gaseous CuI, 10 Pa in 100 Pa of N2 by unimolecular rate theory on CCSD(T)//PBE0-D3(BJ) (remark: the same calculation in ωB97M-V missed its lab check on main-group rates; the vapour is mostly oligomers, which may decompose faster; faster routes may be missing; the program warned about an electronic state) => log10(k_max / s⁻¹) for total one-step unimolecular decomposition via monomers at 100 °C, with k_max an upper bound -46.4, log10(k_max / s⁻¹) for total one-step unimolecular decomposition via monomers at 200 °C, with k_max an upper bound -33.5, log10(k_max / s⁻¹) for total one-step unimolecular decomposition via monomers at 300 °C, with k_max an upper bound -25.1, log10(k_max / s⁻¹) for total one-step unimolecular decomposition via monomers at 400 °C, with k_max an upper bound -19.2